Calculated properties

Within DFT-PBE, In3PAs2 in P3m1 (-2% [0001] uniaxial strain) (remark: without LO-TO splitting) is found to have a top optical phonon of 300 cm⁻¹. PbSiGe2 in P-4m2 (+1.2% [100] uniaxial strain) was studied in DFT-PBEsol, where its volume equals 26.0 Å³ per atom.